DFT results

RhKSe2 [No. 166], -1% strain applied along the [0001] axis | hybrid DFT (HSE06) | calculated energy gap 1.83 eV
BaAs [No. 187] | DFT (LDA) (remark: doubtful: the gap is so narrow that the bands may be crossed or inverted) | calculated energy gap 0.12 eV